Relaxed structures from a DFT study of AlClF adsorbed on Al-terminated Ni2Al3(10-11)

They can include metastable forms and reference structures, such as a clean host or a free molecule. Learned potentials proposed many of the starting structures, and made any amorphous part.

A slab (Al61ClFNi30), relaxed in rev-vdW-DF2 with the first 50 atoms held:
93
Lattice="11.7163 0 0 -5.5533 10.3166 0 0 0 25" pbc="T T F"
Al 5.361 1.13 6
Al 1.908 3.193 6
Al -1.546 5.256 6
Al 6.716 7.32 6
Al 3.262 9.383 6
Al 2.685 0.572 6.107
Al 8.154 1.882 6.054
Al -0.769 2.635 6.107
Al 4.7 3.946 6.054
Al 7.493 4.698 6.107
Al 1.246 6.009 6.054
Al 4.039 6.762 6.107
Al -2.208 8.072 6.054
Al 0.585 8.825 6.107
Al 6.055 10.136 6.054
Ni 9.837 0.777 7.418
Ni 6.383 2.841 7.418
Ni 2.929 4.904 7.418
Ni -0.524 6.967 7.418
Ni -3.978 9.031 7.418
Ni 7.162 0.221 7.528
Ni 3.708 2.284 7.528
Ni 0.254 4.348 7.528
Ni -3.2 6.411 7.528
Ni 5.063 8.474 7.528
Al 2.598 0.427 8.839
Al -0.856 2.49 8.839
Al 7.407 4.553 8.839
Al 3.953 6.617 8.839
Al 0.499 8.68 8.839
Al 5.391 1.179 8.892
Al 8.184 1.932 8.946
Al 1.937 3.243 8.892
Al 4.73 3.995 8.946
Al -1.517 5.306 8.892
Al 1.276 6.059 8.946
Al 6.746 7.369 8.892
Al -2.178 8.122 8.946
Al 3.292 9.433 8.892
Al 6.085 10.185 8.946
Ni 7.074 0.074 10.257
Ni 3.62 2.138 10.257
Ni 0.166 4.201 10.257
Ni -3.287 6.264 10.257
Ni 4.975 8.328 10.257
Ni 0.945 1.582 10.366
Ni 9.207 3.645 10.366
Ni 5.753 5.708 10.366
Ni 2.299 7.771 10.366
Ni -1.155 9.835 10.366
Al 8.094 1.818 11.647
Al 1.217 5.927 11.65
Al -2.245 7.988 11.646
Al 5.994 10.056 11.647
Al 2.622 0.457 11.714
Al -0.855 2.523 11.711
Al 1.95 3.293 11.743
Al 4.635 3.841 11.682
Al 7.434 4.575 11.724
Al 6.783 7.421 11.728
Al 0.517 8.686 11.712
Al 5.424 1.212 11.768
Al -1.472 5.349 11.764
Al 3.992 6.686 11.777
Al 3.302 9.492 11.758
Ni 5.665 5.52 13.11
Ni 0.838 1.412 13.17
Ni 2.984 4.968 13.206
Ni -3.935 9.131 13.243
Ni -1.268 9.632 13.219
Ni 9.879 0.881 13.253
Ni 6.409 2.937 13.265
Ni 9.072 3.462 13.271
Ni -0.461 7.062 13.278
Ni 2.217 7.572 13.263
Al 7.937 1.541 14.399
Al 1.951 3.158 14.425
Al 1.102 5.709 14.421
Al 6.576 7.366 14.38
Al -2.442 7.742 14.408
Al 0.677 8.955 14.439
Al 3.373 9.298 14.444
Al 5.933 9.957 14.448
Al 2.7 0.61 14.482
Al 5.287 1.159 14.459
Al -0.704 2.72 14.455
Al -1.555 5.252 14.454
Al 4.562 3.784 14.62
Al 7.481 4.754 14.556
Al 4.037 6.614 14.695
F 7.072 4.839 16.374
Al 5.261 5.196 16.69
Cl 5.187 5.454 18.798

A slab (Al61ClFNi30), relaxed in rev-vdW-DF2 with the first 50 atoms held:
93
Lattice="11.7163 0 0 -5.5533 10.3166 0 0 0 25" pbc="T T F"
Al 5.361 1.13 6
Al 1.908 3.193 6
Al -1.546 5.256 6
Al 6.716 7.32 6
Al 3.262 9.383 6
Al 2.685 0.572 6.107
Al 8.154 1.882 6.054
Al -0.769 2.635 6.107
Al 4.7 3.946 6.054
Al 7.493 4.698 6.107
Al 1.246 6.009 6.054
Al 4.039 6.762 6.107
Al -2.208 8.072 6.054
Al 0.585 8.825 6.107
Al 6.055 10.136 6.054
Ni 9.837 0.777 7.418
Ni 6.383 2.841 7.418
Ni 2.929 4.904 7.418
Ni -0.524 6.967 7.418
Ni -3.978 9.031 7.418
Ni 7.162 0.221 7.528
Ni 3.708 2.284 7.528
Ni 0.254 4.348 7.528
Ni -3.2 6.411 7.528
Ni 5.063 8.474 7.528
Al 2.598 0.427 8.839
Al -0.856 2.49 8.839
Al 7.407 4.553 8.839
Al 3.953 6.617 8.839
Al 0.499 8.68 8.839
Al 5.391 1.179 8.892
Al 8.184 1.932 8.946
Al 1.937 3.243 8.892
Al 4.73 3.995 8.946
Al -1.517 5.306 8.892
Al 1.276 6.059 8.946
Al 6.746 7.369 8.892
Al -2.178 8.122 8.946
Al 3.292 9.433 8.892
Al 6.085 10.185 8.946
Ni 7.074 0.074 10.257
Ni 3.62 2.138 10.257
Ni 0.166 4.201 10.257
Ni -3.287 6.264 10.257
Ni 4.975 8.328 10.257
Ni 0.945 1.582 10.366
Ni 9.207 3.645 10.366
Ni 5.753 5.708 10.366
Ni 2.299 7.771 10.366
Ni -1.155 9.835 10.366
Al 8.115 1.79 11.64
Al 4.645 3.86 11.636
Al 1.197 5.92 11.638
Al -2.27 7.994 11.64
Al 2.611 0.442 11.706
Al -0.849 2.508 11.706
Al 7.416 4.567 11.698
Al 3.978 6.659 11.735
Al 0.507 8.695 11.701
Al 5.996 10.039 11.67
Al 5.42 1.219 11.766
Al 1.957 3.276 11.768
Al -1.496 5.35 11.766
Al 6.77 7.401 11.797
Al 3.308 9.469 11.801
Ni 0.848 1.419 13.181
Ni 9.088 3.479 13.183
Ni 5.634 5.52 13.161
Ni 2.192 7.578 13.166
Ni -1.246 9.649 13.186
Ni 9.91 0.859 13.267
Ni 6.444 2.915 13.264
Ni 2.965 4.964 13.255
Ni -0.49 7.055 13.266
Ni -3.942 9.132 13.265
Al 8.017 1.6 14.41
Al 4.547 3.664 14.412
Al 7.513 4.783 14.445
Al 1.073 5.741 14.414
Al -2.399 7.812 14.41
Al 2.745 0.635 14.456
Al 5.376 1.098 14.461
Al -0.742 2.719 14.456
Al 1.895 3.171 14.48
Al -1.58 5.252 14.462
Al 4.011 6.709 14.533
Al 6.653 7.309 14.527
Al 0.645 8.879 14.451
Al 3.27 9.333 14.536
Al 6.006 10.055 14.566
Al 4.931 8.313 16.43
F 5.918 9.909 16.418
Cl 4.7 7.886 18.498

A slab (Al61ClFNi30), relaxed in rev-vdW-DF2 with the first 50 atoms held:
93
Lattice="11.7163 0 0 -5.5533 10.3166 0 0 0 25" pbc="T T F"
Al 5.361 1.13 6
Al 1.908 3.193 6
Al -1.546 5.256 6
Al 6.716 7.32 6
Al 3.262 9.383 6
Al 2.685 0.572 6.107
Al 8.154 1.882 6.054
Al -0.769 2.635 6.107
Al 4.7 3.946 6.054
Al 7.493 4.698 6.107
Al 1.246 6.009 6.054
Al 4.039 6.762 6.107
Al -2.208 8.072 6.054
Al 0.585 8.825 6.107
Al 6.055 10.136 6.054
Ni 9.837 0.777 7.418
Ni 6.383 2.841 7.418
Ni 2.929 4.904 7.418
Ni -0.524 6.967 7.418
Ni -3.978 9.031 7.418
Ni 7.162 0.221 7.528
Ni 3.708 2.284 7.528
Ni 0.254 4.348 7.528
Ni -3.2 6.411 7.528
Ni 5.063 8.474 7.528
Al 2.598 0.427 8.839
Al -0.856 2.49 8.839
Al 7.407 4.553 8.839
Al 3.953 6.617 8.839
Al 0.499 8.68 8.839
Al 5.391 1.179 8.892
Al 8.184 1.932 8.946
Al 1.937 3.243 8.892
Al 4.73 3.995 8.946
Al -1.517 5.306 8.892
Al 1.276 6.059 8.946
Al 6.746 7.369 8.892
Al -2.178 8.122 8.946
Al 3.292 9.433 8.892
Al 6.085 10.185 8.946
Ni 7.074 0.074 10.257
Ni 3.62 2.138 10.257
Ni 0.166 4.201 10.257
Ni -3.287 6.264 10.257
Ni 4.975 8.328 10.257
Ni 0.945 1.582 10.366
Ni 9.207 3.645 10.366
Ni 5.753 5.708 10.366
Ni 2.299 7.771 10.366
Ni -1.155 9.835 10.366
Al 8.105 1.798 11.647
Al 4.65 3.863 11.647
Al 1.185 5.947 11.642
Al 6.03 10.052 11.642
Al -0.835 2.51 11.707
Al 7.426 4.585 11.725
Al 3.961 6.644 11.707
Al -2.27 7.969 11.658
Al 2.62 0.477 11.753
Al 5.412 1.215 11.769
Al 1.952 3.306 11.757
Al -1.485 5.339 11.762
Al 6.76 7.413 11.762
Al 0.533 8.723 11.753
Al 3.34 9.475 11.757
Ni -1.274 9.636 13.089
Ni 9.918 0.872 13.247
Ni 0.847 1.4 13.222
Ni 9.098 3.454 13.201
Ni 2.975 5.019 13.248
Ni 5.638 5.521 13.2
Ni 2.186 7.599 13.222
Ni 6.431 2.921 13.282
Ni -0.505 7.056 13.268
Ni -3.91 9.09 13.269
Al 8.001 1.598 14.418
Al 1.938 3.17 14.446
Al 4.523 3.677 14.417
Al -1.602 5.265 14.446
Al 1.056 5.725 14.406
Al 6.75 7.275 14.446
Al 3.227 9.399 14.446
Al 5.894 9.834 14.406
Al 5.33 1.077 14.473
Al -0.708 2.734 14.452
Al 7.517 4.738 14.492
Al 4.098 6.863 14.451
Al 2.711 0.578 14.584
Al -2.322 7.88 14.587
Al 0.58 8.849 14.584
F -2.06 8.319 16.373
Al -1.106 9.902 16.523
Cl -0.915 10.214 18.619

A slab (Al61ClFNi30), relaxed in rev-vdW-DF2 with the first 50 atoms held:
93
Lattice="11.7163 0 0 -5.5533 10.3166 0 0 0 25" pbc="T T F"
Al 5.361 1.13 6
Al 1.908 3.193 6
Al -1.546 5.256 6
Al 6.716 7.32 6
Al 3.262 9.383 6
Al 2.685 0.572 6.107
Al 8.154 1.882 6.054
Al -0.769 2.635 6.107
Al 4.7 3.946 6.054
Al 7.493 4.698 6.107
Al 1.246 6.009 6.054
Al 4.039 6.762 6.107
Al -2.208 8.072 6.054
Al 0.585 8.825 6.107
Al 6.055 10.136 6.054
Ni 9.837 0.777 7.418
Ni 6.383 2.841 7.418
Ni 2.929 4.904 7.418
Ni -0.524 6.967 7.418
Ni -3.978 9.031 7.418
Ni 7.162 0.221 7.528
Ni 3.708 2.284 7.528
Ni 0.254 4.348 7.528
Ni -3.2 6.411 7.528
Ni 5.063 8.474 7.528
Al 2.598 0.427 8.839
Al -0.856 2.49 8.839
Al 7.407 4.553 8.839
Al 3.953 6.617 8.839
Al 0.499 8.68 8.839
Al 5.391 1.179 8.892
Al 8.184 1.932 8.946
Al 1.937 3.243 8.892
Al 4.73 3.995 8.946
Al -1.517 5.306 8.892
Al 1.276 6.059 8.946
Al 6.746 7.369 8.892
Al -2.178 8.122 8.946
Al 3.292 9.433 8.892
Al 6.085 10.185 8.946
Ni 7.074 0.074 10.257
Ni 3.62 2.138 10.257
Ni 0.166 4.201 10.257
Ni -3.287 6.264 10.257
Ni 4.975 8.328 10.257
Ni 0.945 1.582 10.366
Ni 9.207 3.645 10.366
Ni 5.753 5.708 10.366
Ni 2.299 7.771 10.366
Ni -1.155 9.835 10.366
Al 8.098 1.797 11.639
Al 4.652 3.856 11.639
Al 1.184 5.933 11.641
Al 6.017 10.044 11.641
Al 2.605 0.447 11.705
Al -0.848 2.502 11.698
Al 7.436 4.602 11.746
Al 3.96 6.629 11.699
Al -2.267 7.973 11.668
Al 0.514 8.696 11.705
Al 5.409 1.21 11.764
Al 1.959 3.288 11.768
Al -1.488 5.334 11.801
Al 6.757 7.407 11.802
Al 3.321 9.473 11.768
Ni 0.823 1.416 13.19
Ni 6.413 2.891 13.245
Ni 9.088 3.462 13.167
Ni 5.65 5.517 13.169
Ni 2.211 7.585 13.191
Ni -1.258 9.662 13.171
Ni 9.9 0.854 13.272
Ni 2.967 4.996 13.273
Ni -0.486 7.071 13.252
Ni -3.906 9.114 13.252
Al 8.001 1.609 14.419
Al -0.743 2.742 14.442
Al 4.532 3.682 14.418
Al 1.04 5.737 14.404
Al 4.12 6.834 14.443
Al 5.914 9.828 14.404
Al 2.707 0.636 14.459
Al 5.343 1.099 14.471
Al 1.888 3.181 14.465
Al -1.634 5.278 14.54
Al 6.774 7.254 14.544
Al 0.631 8.875 14.459
Al 3.262 9.36 14.465
Al 7.439 4.606 14.563
Al -2.271 7.967 14.58
Al 8.358 6.152 16.484
Cl -2.162 8.147 16.926
F 8.067 5.653 18.055
